Simulation summary

Calculations on the silyl-transfer reaction VOCl3 + Si2Cl6 → VO(SiCl3)Cl2 + SiCl4 in the gas phase with ωB97X-D3(BJ) yield a V-Cl distance (reacting bond in the first reactant) of 2.12 Å, a V-Cl Mayer bond order (reacting bond in the first reactant) of 1.12, a Hirshfeld charge on the V in the first reactant of 0.45 e, a Si-Si distance (reacting bond in the second reactant) of 2.31 Å, a Si-Si Mayer bond order (reacting bond in the second reactant) of 0.90 and a Hirshfeld charge on the Si at the reaction site in the second reactant of 0.24 e.
Calculations on the gas-phase ligand-exchange reaction VCl4 + SiH2Cl2 → VHCl3 + SiHCl3 with ωB97X-D3(BJ) yield a V-Cl distance (reacting bond in the first reactant) of 2.12 Å, a V-Cl Mayer bond order (reacting bond in the first reactant) of 1.20, a Hirshfeld charge on the V in the first reactant of 0.34 e, a Si-H distance (reacting bond in the second reactant) of 1.47 Å, a Si-H Mayer bond order (reacting bond in the second reactant) of 0.94 and a Hirshfeld charge on the Si in the second reactant of 0.35 e.